DFT results

crystal	space group	system	method	remark	result
Ti2Pt2Pd	P4/mbm	(100) face, 3.6 Å film	GGA-PBEsol	-	vacuum work function 4.7 eV
Nb2WMoC4	P3m1	(11-20) face, 7.4 Å film	HISS	doubtful: it includes the strain energy of another functional's geometry	surface energy σ 3.2 J m⁻²
K4CuAgSb2	C2/m	-	GGA-PBEsol	-	compression modulus 20 GPa
Ti3AuH3	Pm-3n	Bi replacing Ti, 1 in 12	r²SCAN	-	substitution energy E_sub 3.1 eV